Calculated properties

When InB$_2$P$_2$As (P3m1) is calculated with HSE (remark: doubtful), the computed band gap E$_g$ is 0.23 eV.
When a (100) slab of Pd$_2$PtSn$_2$ intermetallic (Cmc2$_1$) (8.6 Å thick) is calculated with HISS, the computed band gap E$_g$ is 0.00 eV.
We ran HSE on a (100) slab of cobalt phosphoselenide (P2$_1$/c) (11.1 Å thick) and found that its computed band gap E$_g$ is 0.99 eV.
We ran r2SCAN+D3(BJ) on ordered HfS$_{1.5}$Te$_{0.5}$ (C2/m) and found that its computed band gap E$_g$ is 0.19 eV.